When the reaction Se-Se + HCl → Se-Cl + H-Se of one molecule with one Se-Se bond in amorphous phase of As₂Se₃ (at one 2.33 Å bond picked as typical, with the attacked Se bonded to 1 Se and 1 As, and the leaving Se to 1 Se and 1 As at an angle of 108° to the bond, before the molecule comes) is calculated with r²SCAN+rVV10 (remark: a learned potential made the glass), the Bader charge on the attacked Se atom is -0.15 e and the QTAIM charge of the leaving Se atom is -0.17 e.